Calculated properties

AlB2N3 in Imm2 (+0.75% shear strain between [010] and [001]) was studied in DFT (PBE), where its average electron effective mass equals 0.41 m_0.

La2ScAlO6 in No. 148 was studied in DFT-LDA (remark: doubtful), where its average electron effective mass equals 2.30 m_0.

Within DFT (r2SCAN), SnWS5 in No. 5 is found to have an average electron effective mass of 0.28 m_0.

Within BLYP, Ge3Si3N8 in No. 146 is found to have an average electron effective mass of 0.38 m_0.

GaAlP2 in No. 26 (+2.4% [001] uniaxial strain, lateral dimensions fixed) was studied in PBE+D3(BJ), where its average electron effective mass equals 0.28 m_0.

bayerite (H3AlO3) ((100)-plane biaxial strain: -2%) was studied in PBE+D3, where its average electron effective mass equals 0.43 m_0.

Within DFT (PBE), BiYO2Te in No. 107 is found to have an average electron effective mass of 0.18 m_0.

GeSi5 in No. 44 (sheared by +2.4% between the [100] and [001] axes) was studied in DFT (PBEsol) (remark: doubtful), where its average electron effective mass equals 0.27 m_0.

Within r²SCAN+rVV10, HfSi2N4 in No. 74 (using the GeSi2N4 cell parameters) is found to have an average electron effective mass of 0.37 m_0.

Within DFT (PBEsol), AuAlO2 in R-3m is found to have an average electron effective mass of 0.56 m_0.

Sc2InGaSe6 in No. 146 ((0001)-plane biaxial strain: -1%) was studied in GLLB-SC, where its average electron effective mass equals 0.50 m_0.

Sr2OBr2 in No. 65 was studied in DFT (PBE), where its average electron effective mass equals 0.35 m_0.

AgScPBr in No. 160 was studied in DFT (PBE) (remark: doubtful), where its average electron effective mass equals 1.32 m_0.

2H-SiC in P63mc was studied in DFT (PBE), where its average electron effective mass equals 0.36 m_0. Experiment gives SiC (α, P63mc) an electron mass of 0.62 m_e (weighted average over directions).

Mg3Al2N4 in C2/c (+2.4% uniaxial strain along [100]) was studied in DFT (PBE), where its average electron effective mass equals 0.26 m_0.

LiNbO3 in No. 12 was studied in r²SCAN+rVV10, where its average electron effective mass equals 1.33 m_0.